First-principles data

Crystal & Symmetry & Case & Theory & Remark & Magnetization M [μB per atom] \\
\hline
Hf$_2$Ti$_2$Mn$_3$Ir & Pmmm & - & GGA-PBEsol & - & 0.13 \\
AuCrS₂ & P2/c & - & r²SCAN & not the ground state & 0.75 \\
Na$_2$MnF$_6$ & P$\bar{3}$1m & AFM, alternating (11$\bar{2}$0) planes & DFT-LDA & - & 0.00 \\
Ti$_4$MnAu$_3$ & P4/mmm & with the lattice vectors of Ti$_4$MnCu$_3$ & HSE & - & 0.31 \\